First-principles data

| Crystal | System | Method | Remark | Result |
|---|---|---|---|---|
| reaction Al(hfac)(CH3)2* → Al(hfac)(CH3)* + CH3* on Al-terminated θ-CuAl2(001) | hfac: hexafluoroacetylacetonate | RPBE//rev-vdW-DF2 | the barrier may be too low, as DFT didn't follow the whole path | activation energy from the adsorbed reactant 0.66 eV; apparent activation energy relative to the gas-phase reactant 0.05 eV |
| surface reaction cyclo[CH2CH2CH2CH2CH2CH](ads) → cyclo[CH2CH2CH2CH2CHCH](ads) + H(ads) on Mo(110) | - | rev-vdW-DF2 | this method missed its lab check | activation energy from the adsorbed reactant 0.21 eV |
| the reaction SiH2N(CH3)2* → N(CH3)2* + SiH2* on Ni-terminated δ-Ni2Si(100) (axes b < a < c) | - | rev-vdW-DF2 | this method missed its lab check | activation energy from the adsorbed reactant 1.23 eV |
| dissociation of adsorbed Ru(CH2CHCHCH2) into Ru* and CH2CHCHCH2* on Ru(10-11) | - | optB88-vdW//rev-vdW-DF2 | the same calculation in rev-vdW-DF2 missed its lab check | activation energy from the adsorbed reactant 0.38 eV |
| reaction AlH2(Cp)* → AlH2* + (Cp)* on Al-terminated Al3Ta(110) | - | rev-vdW-DF2 | this method missed its lab check | activation energy from the adsorbed reactant 0.91 eV; apparent activation energy relative to the gas-phase reactant -1.59 eV |
| the reaction CH2CH* → CH2* + CH* on Si-terminated hexagonal MoSi2(10-11) | - | optB88-vdW//rev-vdW-DF2 | the same calculation in rev-vdW-DF2 missed its lab check | activation energy from the adsorbed reactant 1.03 eV |
| elementary step HCOO* + * → HCO* + O* on Ir(211) | - | rev-vdW-DF2 | this method missed its lab check | activation energy from the adsorbed reactant 1.34 eV |
| Al(CH3)I2(a) → Al(CH3)I(a) + I(a) on the Al-terminated (110) face of Al3Ti | - | optB88-vdW//rev-vdW-DF2 | the same calculation in rev-vdW-DF2 missed its lab check; the top lies below the separated reactants or products | activation energy from the adsorbed reactant 0.03 eV; apparent activation energy relative to the gas-phase reactant -1.96 eV |
| CH3NC(CH3)(O)NCH3(ads) → CH3NC(CH3)O(ads) + CH3N(ads) on Rh(111) | - | RPBE//rev-vdW-DF2 | - | activation energy from the adsorbed reactant 0.22 eV |
| dissociation of adsorbed cyclo[CH2CHCHCHCHCH] into adsorbed C6H6 and H on the Ni(111) surface | - | rev-vdW-DF2 | this method missed its lab check | activation energy from the adsorbed reactant 0.34 eV |
| the reaction SiH2OCH(CH3)2* → CH3CH(CH3)O* + SiH2* on Si-terminated C54-TiSi2(111) | - | r2SCAN+rVV10//rev-vdW-DF2 | the same calculation in rev-vdW-DF2 missed its lab check | activation energy from the adsorbed reactant 0.38 eV |
| dissociation of adsorbed BO into adsorbed B and O on Si-terminated NbSi2(10-12) | - | r2SCAN+rVV10//rev-vdW-DF2 | the same calculation in rev-vdW-DF2 missed its lab check | activation energy from the adsorbed reactant 0.72 eV |
| SiHCl(a) → SiH(a) + Cl(a) on the Si-terminated (111) face of NiSi2 | - | optB88-vdW//rev-vdW-DF2 | the same calculation in rev-vdW-DF2 missed its lab check | activation energy from the adsorbed reactant 0.31 eV |
| CHNH2* → NH2* + CH* on Si-terminated IrSi(011) (b < a < c) | - | r2SCAN+rVV10//rev-vdW-DF2 | the same calculation in rev-vdW-DF2 missed its lab check | activation energy from the adsorbed reactant 0.66 eV |
| the reaction Mo(Cp)* → Mo* + (Cp)* on Si-terminated Mo3Si(110) | - | RPBE//rev-vdW-DF2 | - | activation energy from the adsorbed reactant 2.75 eV |